DFT results

| crystal | space group | case | functional | remark | gallium-69 contact hyperfine constant [MHz] | ⁶⁹Ga anisotropic hyperfine parameter b (A∥ = a + 2b) [MHz] |
|---|---|---|---|---|---|---|
| wurtzite GaN | P63mc | vacancy of N next to interstitial H, charge +1, spin 1/2, about Cs symmetry, nucleus: Ga with 3 N at 1.91 to 1.95 Å, with the most spin, mean of 2 alike | PBEsol on HSE06 geometries | this charge is never the stable one; the isotropic part lacks core polarization | 775 | 48.9 |
| beta-gallia | No. 12 | N_{O} center, charge 0, spin 1/2, on the O site with 3 Ga at a mean 1.87 Å, about Cs symmetry, nucleus: Ga with 3 O at 1.84 to 1.87 Å and 1 N at 1.88 Å, 1.88 Å from the atom with the most spin, mean of 2 alike | HSE | the isotropic part lacks core polarization | -125 | 3.02 |